Calculated properties

Q: What does r²SCAN give for Mo2Fe3Si (space group P6_3/mmc, #194)?
A: The Im ε_inter at ħω = 3 eV is 24 and the Im ε_inter at ħω = 5 eV is 9.8.

Q: What does r2SCAN + spin-orbit coupling give for Na4TlIn3O8 (space group R-3m)?
A: The r2SCAN Eg w/ SOC is 1.93 eV.

Task: estimate the r²SCAN result for Bi2O3 (space group P4_2/nmc, #137).
Answer: nearest-neighbour Bi–O distance 2.10 Å

Task: estimate the r²SCAN result for BaMg2Ag2In2 (space group R-3m, #166).
Answer: ωp 4.62 eV, root mean square (RMS) electron velocity on the Fermi surface 7.74 ×10⁵ m/s, ρλ 19.1 ×10⁻¹⁶ Ω m², smallest principal plasma frequency 2.25 eV, maximum plasma frequency 5.43 eV and best-axis ρλ 14.1 ×10⁻¹⁶ Ω m²